Simulation summary

amorphous GeS2, one Ne atom, at one cell's lowest site, centred 3.36 Å from the nearest atom of the undisturbed glass, closest contact Ne to Ge 3.40 Å by PBE0-D3(BJ) on r2SCAN+rVV10 geometries (remark: not checked against measurements; a learned potential made the glass) -> insertion energy (from the gas phase, negative when bound) -0.06 eV
alpha-AlF3 (01-12), 6-fold coordinated site, reaction Al* + 3 F* + 2 pyridine(g) → Al vacancy + AlF3(py)2(g) (py = pyridine) at a top Al atom (originally bonded to 6 F), 1.92 nm² cell by ωB97M-V//r2SCAN+rVV10 (remark: not checked against measurements) -> energy of the overall reaction per atom removed 2.75 eV
cation-deficient wurtzite Al0.75Sc0.25N with 2.08% of cation sites vacant to compensate O on 6.25% of anion sites, (0001) film at +3% biaxial strain, one quasi-random Al35Sc12N45O3 cell, uniform polarization reversal through the layered hexagonal structure by r2SCAN+rVV10 -> volume per cation site (TS) 20.63 Å³, c/a ratio at the saddle point 1.304, computed bandgap (at the transition state) 2.34 eV
C dangling bond (backed by three Si, a C adatom over a second-layer C) with added Cl near the interface of SiO2 on the polar faces of 4H-SiC, 0.4 Å into the amorphous SiO2 from interface 1, the Si face, (0001), of 4H-SiC against SiO2 by r²SCAN (remark: one site in one model; shallow levels aren't counted; a lower structure may be missing; the passivant also bonds to other atoms; the defect moves or rebonds away from this site) -> equilibrium charge state for E_F = E_VBM of 4H-SiC 2 e, equilibrium defect charge with E_F aligned to the bottom of the conduction band of 4H-SiC 0.00 e
AlN (P63mc), interstitial N at the threading mixed (a+c) dislocation, Burgers vector 1/3⟨11-23⟩, line along [0001], glide plane (1-100), lowest core structure found, one defect per 10.0 Å of line by HSE06 on r2SCAN geometries (remark: not checked against measurements) -> (+2/+1) transition level above the bulk valence band maximum for the defect in bulk material 0.40 eV, (+1/0) transition level above the bulk valence band maximum for the defect in bulk material 2.19 eV, (0/-1) transition level above the bulk valence band maximum for the defect in bulk material 2.71 eV, (-1/-3) transition level above the bulk valence band maximum for the defect in bulk material 4.99 eV
anatase titania (I41/amd, no. 141), cobalt incorporated on the titanium sublattice (Co_Ti), charge 0, spin 1/2, about C2v symmetry, nucleus: Ti with 6 O at 1.94 to 1.96 Å, 3.74 Å from the atom with the most spin, mean of 2 alike by r2SCAN on HSE06 geometries (remark: hardly checked against measurements for such a metal; a lower, rearranged state exists; in a test radical the isotropic part was over 25% off the all-electron value) -> isotropic part of the ⁴⁷Ti hyperfine tensor -2.96 MHz, dipolar hyperfine constant T for ⁴⁷Ti (A∥ = a_iso + 2T) -0.55 MHz
Si3Ge (P-4m2) with Cd on 2.08% of the Si sites (7.5×10²⁰ cm⁻³), ordered alloy, periodic array of neutral dopants, site beside 2 Si and 2 Ge, at the undoped r2SCAN lattice, site symmetry mm2, no spin-orbit coupling by LAK on r2SCAN geometries (remark: not checked against measurements; another form is close in energy, and other methods may prefer it; its carriers are neither clearly free nor bound) -> E_C at 0.33 of ΓZ minus E_CBM (undoped host) 0.156 eV, change in the conduction valley energy at 0.33 of the Γ→Z path relative to the band edge due to doping 0.013 eV
hydroxylated α-cristobalite SiO2(101) (single silanols, 4.9 OH/nm²), reaction O-Al(iBu)2* + NH3 → O-Al(iBu)(NH2)* + isobutane (co-reactant's ligand exchange; following O-H* + Al(iBu)3 → O-Al(iBu)2* + isobutane; the grafted Al is bonded to one O and one OH of the surface), 1.63 nm² cell by HSE06-D3(BJ)//r2SCAN+rVV10 (remark: r2SCAN+rVV10 missed its lab check on barriers; a barrierless path may exist) -> intrinsic activation energy (adsorbed state to transition state) 0.98 eV, E(TS) − E(separated reactants) -0.21 eV, activation barrier for the reverse reaction, starting from the adsorbed products 0.55 eV
Si interstitial in a-Ru50Zr50, relaxed from the largest voids, mean over sites by RPBE on r2SCAN geometries (remark: not checked against measurements; a learned potential made the glass) -> solution energy with respect to elemental bulk Si -1.18 eV
adsorbate-free Co (0001) facet, N atom (bonded to N, and to 3 Co of the surface) of intact adsorbed N2O, coverage 1.19 per nm² by r2SCAN ΔSCF on r2SCAN+rVV10 geometries (remark: not checked against measurements; at best metastable, as a reacted form is lower) -> N 1s XPS BE shift (ref. N bonded to N in N2O gas, adsorbate-free surface WF added) -5.75 eV, N 1s core-level shift in the initial-state approximation (referenced to N bonded to N in gas-phase N2O, with the pre-adsorption work function added) -0.44 eV, final-state term of the N 1s CLS (ref. N bound to N in gas-phase N2O, adsorbate-free surface WF added) -5.31 eV
m-hafnium dioxide, tungsten-strontium pair (W_Hf–Sr_Hf), charge +1, spin 1/2, about C1 symmetry by HSE (remark: this charge is never the stable one) -> total hafnium spin population -0.03 electrons, total oxygen spin population 1.01 electrons, total strontium spin population 0.02 electrons, total tungsten spin population 0.00 electrons
Ru interstitial in a-WO3, charge +1, Fermi level at mid-gap, mean over cells' lowest sites by HSE06 on r2SCAN geometries (remark: not checked against measurements; a learned potential made the glass; charge or spin leaves the guest in some cells; an electronic state is unsure; the glass settled further in some cells; this method may prefer other sites) -> E_sol (ref. free Ru atom) -5.70 eV
W(CO)6-adsorbed slab of hydroxylated β-Ga2O3(010) with 5.8 terminal OH and 5.8 bridging OH per nm², coverage 0.73 per nm², intact by RPBE-D3//r2SCAN+rVV10 (remark: not checked against measurements) -> E_ads (negative for stable adsorption) -0.62 eV
a-GaZnO (Ga:Zn = 5:1), 25 non-hydroxyl O atoms (those within 4 Å of the defect) at an O vacancy with two H 2.7 and 4.2 Å away (charge +2; as one H on metal and a hydroxyl; the missing O was bonded to 3 Ga; the metals nearest to the vacant site are Ga at 2.0 Å, Ga at 2.1 Å, Ga at 2.4 Å, Ga at 2.8 Å and Ga at 3.4 Å) by r²SCAN (remark: not checked against measurements; a learned potential made the glass; without the cell's charged background, about 0.2 eV higher per unit of positive charge) -> mean O 1s binding energy shift in the initial-state approximation, relative to the same atoms without the defect 0.14 eV
4H-carborundum, calcium incorporated on the carbon sublattice (Ca_C), 4H polytype, hexagonal (h) C site, charge +2, Ca relaxed off the site by r²SCAN (remark: rough, as its electronic state depends on the k-points) -> calcium–silicon separation (3rd closest Si atom neighbouring Ca or its initial position) 2.68 angstrom, Ca–Si bond-stretching force constant (3rd closest Si atom among the neighbours of Ca and of its original site) 6.7 eV/Å², interatomic distance between Ca and the 4th nearest of the silicon atoms neighboring it or its starting position 2.77 angstrom, k_stretch(Ca–Si) for the 4th closest Si to Ca among those adjacent to it or to its initial site 5.4 eV/Å²
aqueous cleavage of the Si-Si bond of SiH(OSiH3)2-SiH3 (a cluster model of silicon's native oxide) by HF with H3O⁺, 3 further explicit waters, etchant at 1 mol/L, its parts already together, an alternative to the lowest path found, direct path with no adduct by r2SCAN-D4/SMD//B3LYP-D4 (remark: this method missed its lab check) -> Gibbs free energy barrier at 25 °C (largest rise from the reactants or any preceding minimum) 131.3 kJ mol⁻¹